{"formula": "C1 Hf1 N1 Ta1", "sg": "R3m, no. 160", "xc": "LAK", "remark": "doubtful: it includes the strain energy of another functional's geometry", "energy of formation [eV per atom]": -1.2}
{"formula": "Ge1 Se1 Sn4 Te4", "sg": "I4mm, no. 107", "xc": "PET-MAD-S 1.6 (machine-learned potential)", "remark": "without LO-TO splitting", "top optical phonon [cm⁻¹]": 142}